| Formula | Symmetry | System | Functional | Remark | Result |
|---|---|---|---|---|---|
| tetragonal Co2Pt3Ni | P4/mmm, No. 123 | Fe_{Co} defect (site 1 of 3), with 25% iron | DFT-r2SCAN | - | density of states within about 0.4 eV of the Fermi level 0.891 states/eV per atom; spin polarisation near the Fermi level -63.32 %; net spin moment of the cell 13.4 μB; largest spin moment on one atom 3.288 μB |
| InAlPSb | P3m1 | neutral Sb-on-In antisite, 36-atom cell | r2SCAN+SOC | - | density of states within about 0.4 eV of the Fermi level 0.090 states/eV per atom |
| rutile VO2 | P42/mnm | - | r2SCAN-L | - | density of states within about 0.4 eV of the Fermi level 0.515 states/eV per atom; spin polarisation near the Fermi level 96.78 %; largest spin moment on one atom 1.079 μB |
| monoclinic Nb2W4PtAl | Pm, No. 6 | - | vdW-DF | - | density of states within about 0.4 eV of the Fermi level 0.946 states/eV per atom |
| rock salt hafnium monocarbide | Fm-3m, No. 225 | Ru_{Hf} defect, on 1 of 16 sublattice sites | r2SCAN+SOC | - | density of states within about 0.4 eV of the Fermi level 0.280 states/eV per atom |
| Pt3NiAl4 | P4/mmm | Cu substituting for Pt (14-fold site), 1 in 12 | DFT-HSE06 | - | density of states within about 0.4 eV of the Fermi level 0.261 states/eV per atom |
| PtPbAsO6 | P312 | - | DFT-r2SCAN | - | density of states within about 0.4 eV of the Fermi level 0.316 states/eV per atom |
| cubic perovskite potassium copper trifluoride | - | neutral v_{F} defect, 40 atoms/cell | DFT-HSE06 | - | density of states within about 0.4 eV of the Fermi level 0.248 states/eV per atom |
| trigonal ordered Hf0.25Zr0.75Sb0.5As0.5 | P3m1, No. 156 | Bi_{As} defect (next to 6 Zr), on 1 of 8 sublattice sites | DFT (LDA) | - | density of states within about 0.4 eV of the Fermi level 0.359 states/eV per atom |
| TaMoN | P4/nmm | - | WC | - | density of states within about 0.4 eV of the Fermi level 0.284 states/eV per atom |
| Li2Tl | Cmcm | Pb substituting for Tl, 1 in 12 | DFT-HSE06 | - | density of states within about 0.4 eV of the Fermi level 0.247 states/eV per atom |
| trigonal Rh2NiZn3 | P-3m1, No. 164 | - | HSE12s | - | density of states within about 0.4 eV of the Fermi level 0.296 states/eV per atom |
| tetragonal Ca2Ir4Ga3Sn | P-4m2, No. 115 | neutral Ca_{Ga} defect (4-fold site), 30 atoms/cell | DFT-r2SCAN | - | density of states within about 0.4 eV of the Fermi level 0.373 states/eV per atom |
| tetragonal Mg12In3Bi | P4/mmm, No. 123 | - | HSEsol | doubtful | density of states within about 0.4 eV of the Fermi level 0.326 states/eV per atom |
| hexagonal CuRhGe | P-62m, No. 189 | - | AM05 | - | density of states within about 0.4 eV of the Fermi level 0.280 states/eV per atom |
| MgIr2 | P63/mmc | neutral Mg-on-Ir antisite (6-fold site), 36-atom cell | DFT-r2SCAN | - | density of states within about 0.4 eV of the Fermi level 0.665 states/eV per atom |